TiTaNiAu in P4mm | DFT-PBEsol (remark: without LO-TO splitting) | highest zone-center phonon: 266 cm-1